{"compound": "gas-phase dimer dissociation [GaH₃]2 → 2 GaH₃", "method": "B2GP-PLYP-D3(BJ)//ωB97X-D3(BJ)", "remark": "not checked against measurements", "bond dissociation energy at 0 K [eV]": 1.07}
{"compound": "the gas-phase dissociation WCl3 → WCl2 + Cl", "method": "PBE0-D3(BJ)//ωB97X-D3(BJ)", "remark": "not checked against measurements; a ground state's spin is unsure", "bond dissociation energy at 0 K [eV]": 4.44}
{"compound": "gas-phase dissociation AuMe(PH3) → AuMe + PH3", "method": "CCSD(T)//ωB97X-D3(BJ)", "remark": "not checked against measurements", "bond dissociation energy at 0 K [eV]": 1.41}
{"compound": "gas-phase dissociation RuCpEt(CO) → RuEt(CO) + Cp", "method": "PBE0-D3(BJ)//ωB97X-D3(BJ)", "remark": "not checked against measurements", "bond dissociation energy at 0 K [eV]": 4.01}